Calculated properties

Compound  Symmetry  System  Method  E_vac − EF [eV]
Rh2NiAl4  R-3m  (0001) surface, 20.0 Å film  r2SCAN  4.39